Calculated properties

When the recoil ejection of SiBr from the surface of Br/Si(100) at a coverage of 6.8 nm⁻² (substrate initially bare with p(2×2) buckled dimers) (1.18 nm² cell, 0 K, one simulation of a 16.57 eV kick along the outward normal to the whole SiBr unit, which is anchored by 3 Si-Si bonds and whose Si sits 2.10 Å below the top atom) is calculated with r2SCAN molecular dynamics, the atomic-sphere magnetic moment of the SiBr group at t = 81.56 fs is 0.23 μ_B, the atomic-sphere magnetic moment of the SiBr group at t = 95.44 fs is 0.27 μ_B, the atomic-sphere magnetic moment of the SiBr group at t = 107.73 fs is 0.18 μ_B and the atomic-sphere magnetic moment of the SiBr group at t = 122.6 fs is 0.19 μ_B.